Crystal	System	Functional	Remark	log10(equilibrium coverage) of the molecularly adsorbed species at 250 °C, as a fraction of sites and with reactions neglected
amorphous SiO$_2$ with 4.1 OH per 100 Å² of surface	pivalic acid adsorbed, surface cell area 1.45 nm², p = 10 Pa	transition-state theory on ωB97M-V//r2SCAN+rVV10	not checked against measurements; one patch of a glass that a learned potential made; the slab has a lower form	-2.7